| formula | symmetry | method | result |
|---|---|---|---|
| C$_{5}$H$_{8}$O$_{7}$P$_{2}$S$_{2}$ | C2/c | r2SCAN+rVV10 | mean Bader charge (C) -0.17 e; mean Bader charge (H) 0.40 e; mean Bader charge (P) 3.66 e; mean Bader charge (O) -1.45 e; mean Bader charge (S) 0.24 e |
| MoPd5Cu4 | P4/mmm | r²SCAN | mean Bader charge (Mo) 0.74 e; mean Bader charge (Pd) -0.33 e; mean Bader charge (Cu) 0.23 e |